According to GGA-PBEsol, Sc2InAlN4 (space group R-3m) (remark: without LO-TO splitting) has a maximum zone-center phonon frequency (no LO-TO splitting) of 674 1/cm.
At the GAM level, In3AlAs2Sb2 (space group P3m1) shows a ΔEf of 0.07 eV/atom.
According to MACE-MPA-0 (machine-learned potential), Ba2GaTaO6 (space group Fm-3m) (remark: without LO-TO splitting) has a maximum zone-center phonon frequency (no LO-TO splitting) of 743 1/cm.
According to GGA-PBEsol, MgZn2Se3 (space group I-4m2) (-1% biaxial strain parallel to (001)) has a strain energy of 1.070 meV atom⁻¹ and a half-trace of the in-plane stress tensor (compression negative) of -0.680 GPa.
According to r2SCAN+rVV10, Ni3PdIn4 (space group Im-3m) (remark: doubtful) has a N(E) within ~0.2 eV of EF of 0.385 states/eV per atom.
At the r2SCAN+rVV10 level, Hf4S5Se3 (space group Pm) shows a ΔEf of -1.75 eV/atom.
According to DFT-LDA, GeSnS3Te (space group P3m1) has a N(E) within ~0.2 eV of EF of 0.312 states/eV per atom.
At the GGA-PBEsol level, Mn2GaC MAX phase shows a calculated VBM–CBM gap of 0.00 eV.
According to vdW-DF2, LiCuInAlTeS3 (space group P1) has a ΔEf of -0.94 eV/atom.
At the HSE level, Sr2SnSiGe (space group Pm) (remark: without LO-TO splitting) shows a maximum zone-center phonon frequency (no LO-TO splitting) of 350 1/cm.
According to HSE, Sn3HfO8 (space group P-4m2) (pressure: 2.5 GPa) has a V/N of 13.5 Å3/atom.
At the HSE level, Ba2LaBiO6 (space group Fm-3m) shows a ΔEf of -2.43 eV/atom.
At the r²SCAN level, GeSi10C (space group P3m1) (+1.5% biaxial strain in the (11-20) plane, other dimensions held) shows a ⟨dNN⟩ of 2.263 Å, a minimum first-shell coordination distance d_min of C of 1.924 Å and a maximum first-shell C–neighbour separation r_max of 1.924 Å.
At the GGA-PBEsol level, SrRhNi (space group Imma) shows a lowest zone-centre optic mode frequency (negative when imaginary) of 96.36 1/cm, an EPC constant λ of 0.261 and a 300 K electron mean free path of 6.685 nm.
According to HISS, Ti2Te (space group P6_3/mmc) has a lowest zone-centre optic mode frequency (negative when imaginary) of 82.11 1/cm.
At the r²SCAN level, Na2AgSn (space group F-43m) shows a V/N of 22.1 Å3/atom.
According to r²SCAN, BaSrCa2Au4Ag4 (space group C2/m) has a volumetric mass density of 8.426 g cm⁻³, a ⟨dNN⟩ of 2.934 Å, a lattice parameter a of 17.39 Å, a b of 4.756 Å, a c lattice constant of 8.244 Å and a β (conventional cell) of 118.2 degrees.
According to PET-OMat-S (machine-learned potential), ZrCo3Al2 (space group P4/mmm) has a frequency of the highest optical mode at Γ in the computed cell of 357.8 1/cm.
At the HSE level, Rb2NaTa3O9 (space group P-3m1) (on the lattice of K2NaTa3O9) shows a calculated minimum direct band gap of 3.843 eV.
According to SevenNet-0 (machine-learned potential), SrMgAu2Ga2 (space group P-3m1) has a bulk modulus K of 53 GPa.
According to AK13, ZnHfO3 (space group R-3) has a mean clamped-ion dielectric constant of 4.074, a n∞ (orientational average) of 2.018 and a birefringence (ne − no) of -0.125.
According to HSEsol, SrCaGa (space group P4/nmm) has a V/N of 33.4 Å3/atom.
At the r²SCAN level, Mg4RhPd2Au (space group R-3m) (+2% [0001] uniaxial strain, lateral dimensions fixed) shows a lowest zone-centre optic mode frequency (negative when imaginary) of 76.61 1/cm.
At the HISS level, KRb2Cu3As2 (space group R-3m) shows an elastic constant C33 of 45.56 GPa, an elastic constant C44 of 10.77 GPa, a frequency of the highest optical mode at Γ in the computed cell of 286.5 1/cm, a ν_VRH of 0.355, an isotropic aggregate VP of 2.815 km s⁻¹ and an aggregate shear-wave velocity VS of 1.336 km s⁻¹.